DFT results

1. boron arsenide (BAs) [F-43m], under (001)[100] shear, all other stress components relaxed: DFT-PBEsol true (Cauchy) shear stress when sheared by 21% 26.5 GPa, true (Cauchy) shear stress when sheared by 24.5% 29.2 GPa, true (Cauchy) shear stress when sheared by 28% 31.7 GPa, true (Cauchy) shear stress when sheared by 31.5% 33.4 GPa, true (Cauchy) shear stress when sheared by 35% 33.6 GPa, true (Cauchy) shear stress when sheared by 38.5% 32.9 GPa
2. cadmium telluride (CdTe) [F-43m], under (110)[001] shear, all other stress components relaxed: DFT (r2SCAN) true (Cauchy) shear stress when sheared by 21% 4.29 GPa, true (Cauchy) shear stress when sheared by 24.5% 4.98 GPa, true (Cauchy) shear stress when sheared by 25.4% 5.00 GPa
3. tin (Sn) [I41/amd], tI4 white-tin structure, shear on (010) along [100], others relaxed: DFT-PBEsol true (Cauchy) shear stress when sheared by 1.4% 0.35 GPa, true (Cauchy) shear stress when sheared by 3.5% 0.84 GPa, true (Cauchy) shear stress when sheared by 5.2% 1.22 GPa, true (Cauchy) shear stress when sheared by 7% 1.55 GPa, true (Cauchy) shear stress when sheared by 7.4% 1.61 GPa
4. InP [F-43m], ordered alloy with Bi on 1 of 8 P sites, neutral In8P7Bi cell of symmetry F-43m, in shear on (111) along [11-2], other stresses relaxed: DFT-PBEsol true (Cauchy) shear stress when sheared by 1.4% 0.30 GPa, true (Cauchy) shear stress when sheared by 3.5% 0.74 GPa, true (Cauchy) shear stress when sheared by 7% 1.38 GPa, true (Cauchy) shear stress when sheared by 10.5% 1.92 GPa, true (Cauchy) shear stress when sheared by 14% 2.35 GPa, true (Cauchy) shear stress when sheared by 17.5% 2.67 GPa
5. iron monoaluminide (FeAl) [Pm-3m], under (112)[-1-11] shear, all other stress components relaxed: DFT (r2SCAN) (remark: a lower, probably false magnetic state was set aside; run without spin, though a magnetic state lies lower at the highest stress; past the first instability in r2SCAN) true (Cauchy) shear stress when sheared by 26.2% 15.9 GPa, true (Cauchy) shear stress when sheared by 27.1% 15.6 GPa, true (Cauchy) shear stress when sheared by 28% 15.1 GPa
6. Rh2Si [Pnma], Co2Si structure with b < a < c, sheared on the (101) plane in the [010] direction, remaining stresses relaxed to zero: DFT-PBEsol true (Cauchy) shear stress when sheared by 1.4% 1.75 GPa, true (Cauchy) shear stress when sheared by 3.5% 4.33 GPa, true (Cauchy) shear stress when sheared by 7% 8.21 GPa, true (Cauchy) shear stress when sheared by 10.5% 11.0 GPa, true (Cauchy) shear stress when sheared by 12.2% 11.7 GPa, true (Cauchy) shear stress when sheared by 14% 11.9 GPa
7. cobalt (Co) [P63/mmc], sheared along [1-100] on the (0001) plane with hydrostatic pressure held at 8 GPa, remaining stresses relaxed, stress and strain referenced to the hydrostatically compressed crystal: RPBE true (Cauchy) shear stress when sheared by 1.4% 1.45 GPa, true (Cauchy) shear stress when sheared by 3.5% 3.53 GPa, true (Cauchy) shear stress when sheared by 5.2% 5.06 GPa, true (Cauchy) shear stress when sheared by 6.1% 5.67 GPa, true (Cauchy) shear stress when sheared by 7% 6.16 GPa, true (Cauchy) shear stress when sheared by 8.6% 6.52 GPa
8. CeO2 [Fm-3m], fluorite-type structure, in shear on (001) along [100], other stresses relaxed: RPBE (remark: past the first instability in r2SCAN) true (Cauchy) shear stress when sheared by 28% 9.76 GPa, true (Cauchy) shear stress when sheared by 31.5% 10.4 GPa, true (Cauchy) shear stress when sheared by 35% 10.8 GPa, true (Cauchy) shear stress when sheared by 38.5% 11.0 GPa, true (Cauchy) shear stress when sheared by 42% 10.9 GPa, true (Cauchy) shear stress when sheared by 45.5% 10.7 GPa